With DFT-HSE06, we obtain for an interstitial Au atom in O0.6La0.2Al0.2 glass (⟨…⟩ over sites) (remark: this method missed its lab check; a learned potential made the glass) an E_t − E_V, vertical transition 0 → -1 of 4.13 eV, a vertical transition level (0 → -1), depth below the conduction band minimum of 1.14 eV, an E_t − E_V, vertical transition -1 → 0 of 1.32 eV and a vertical transition level (-1 → 0), depth below the conduction band minimum of 3.95 eV. Calculations on an interstitial W atom in Si-I with DFT-HSE06 yield a zero-phonon line (ZPL) for electron capture at q = +1 of 0.73 eV, a reorganization energy for electron capture by the q = +1 defect of 0.10 eV, an emission peak energy for radiative electron capture in charge state +1 of 0.63 eV and a photoluminescence linewidth at 300 K for recombination of a conduction-band electron with the defect in charge state +1 of 0.18 eV. Calculations on Fe1 Ga2 Ru4 Zn1 (space group P4/mmm) with r2SCAN + SOC yield a magnetic anisotropy energy density of 0.16 MJ/m³ and a magnetocrystalline energy of 0.11 meV per magnetic atom. With r2SCAN+rVV10, we obtain for Pa1 Se4 Sn1 Tl2 (space group P2/m) a cohesive energy (E_coh) of 4.14 eV/atom and a density ρ of 7.46 g/cm³. Calculations on FeAs4 (space group C2/m) with HSE06 + SOC yield an undoped Seebeck coefficient at 300 K in the density-of-states scattering model of -133 uV/K, an undoped Seebeck coefficient at 600 K in the density-of-states scattering model of 171 uV/K and an undoped Seebeck coefficient at 900 K in the density-of-states scattering model of 189 uV/K. With r2SCAN + SOC, we obtain for Fe1 Mg2 Sc2 (space group I4/mmm) a Fe orbital moment for magnetization along the c axis of 0.053 μB and a m_orb(Fe) for M ∥ a of 0.056 μB. With HSE06 + SOC, we obtain for P2 Pd1 (space group C2/c) an intrinsic σ/τ along the most conductive axis at 600 K of 0.0019 ×10¹⁸ per Ω m s, an intrinsic σ/τ along the most conductive axis at 900 K of 0.078 ×10¹⁸ per Ω m s, an undoped electrical conductivity over relaxation time along the second principal axis at 600 K of 0.00091 ×10¹⁸ per Ω m s, an undoped electrical conductivity over relaxation time along the second principal axis at 900 K of 0.041 ×10¹⁸ per Ω m s, a σ/τ (no doping, third principal direction, T = 600 K) of 0.00052 ×10¹⁸ per Ω m s and a σ/τ (no doping, third principal direction, T = 900 K) of 0.025 ×10¹⁸ per Ω m s. With DFT-HSE06, we obtain for C on N's site next to a vacancy of N in h-BN (space group P63/mmc) (remark: C_N–v_N(-1) is lower with its parts further apart) a total magnetization for charge state q = -1 of 1 μB. With r2SCAN+rVV10, we obtain for BaCoGa (space group P4/nmm) an absolute value of the nuclear quadrupole coupling constant of cobalt of 39.7 MHz, a highest-frequency Co NQR line of 8.51 MHz, a principal component of the electric field gradient at the gallium site of 4.31 ×10²¹ V/m², a quadrupole asymmetry parameter for gallium of 0.01, an absolute value of the nuclear quadrupole coupling constant of gallium of 17.8 MHz and a highest-frequency Ga NQR line of 8.92 MHz. Calculations on Au1 Ba2 Ga3 Ge4 (space group P-4m2) with DFT-r2SCAN yield an absolute value of the nuclear quadrupole coupling constant of gold of 76.5 MHz and a highest-frequency Au NQR line of 38.3 MHz. With DFT-r2SCAN, we obtain for the 193Ir Mössbauer effect in Ir1 Ni2 Zn3 (space group P-3m1) a ΔE_Q(Ir) of -0.25 mm/s, a principal component of the electric field gradient at the iridium site of -1.63 ×10²¹ V/m² and a quadrupole asymmetry parameter for iridium of 0.00. With DFT-r2SCAN, we obtain for Ba1 F7 P1 (space group P-1) a valence-band Fröhlich constant of 27.7.